formula & space group & case & theory & density of electronic states g(E) within roughly 0.4 eV on either side of the Fermi level [states/eV per atom] \\
\hline
titanium molybdenum silicide (Ti₄MoSi₃) & #65 & neutral Si antisite on the Mo site (Si_{Mo}), 32-atom host supercell & r²SCAN & 0.704 \\